PBE run on InAlGaN3 [Cm] finished: energy of mixing ΔE_mix (reference states: InGa2N3 and InAl2N3, both in space group Cm) = -1.824 meV/atom